| Formula | Space group | Method | Result |
|---|---|---|---|
| Cs2SnAs2 | Ibam | DFT-r2SCAN | theoretical density 4.38 g cm⁻³; energy relative to competing phases -62 meV atom⁻¹; E<sub>coh</sub> per atom 2.66 eV atom⁻¹ |
| EuPtSb | Pnma | DFT-r2SCAN | theoretical density 11.10 g cm⁻³; energy relative to competing phases -109 meV atom⁻¹; E<sub>coh</sub> per atom 4.60 eV atom⁻¹; total DOS at the Fermi energy 0.73 per eV per atom |